Simulation summary

amorphous SiO2 with 4.1 OH per nm², those unreacted O-H bonds that were held in place (1 per cell) around the step (O)2Hf(NEtMe)2* + H2O → (O)2Hf(NEtMe)(OH)* + HNEtMe (earlier: Hf(NEtMe)4 binds at O-H and loses NEtMe as HNEtMe, then the grafted group loses NEtMe as HNEtMe to another O-H), 1.5 nm² cell by finite-field PBEsol (remark: not checked against measurements; one small patch, and a learned potential made the glass; each bond is taken as a local mode) → summed infrared intensity of their stretches (before the step, field normal to the surface) 1 km/mol